DFT results

## Σ25 (430)[001] symmetric tilt grain boundary in diamond-cubic Si
HSE06 results
remark: from thin grains and few k-points, so it can be tenths of an eV off; may depend on the cell's size
theoretical Eg: 1.09 eV
highest occupied level minus bulk valence band maximum: 0.13 eV
energy of the lowest empty state relative to the bulk conduction-band edge: 0.08 eV